Q: What does MACE-MPA-0 (machine-learned potential) give for PtAgCu2 (#119)?
A: The formation energy is -0.01 eV per atom.